Simulation summary

Formula  Method  Shortest molybdenum-molybdenum bond from adsorbate to surface [Å]  Minimum bond length from adsorbed-species chlorine to surface molybdenum [Å]  Minimum bond length from adsorbed-species oxygen to surface molybdenum [Å]  Largest Mo-Cl bond length inside the adsorbate [Å]  Largest Mo-O bond length inside the adsorbate [Å]
adsorbed MoO2Cl2 on Mo(110)  rev-vdW-DF2  2.43  2.64  2.05  2.76  2.14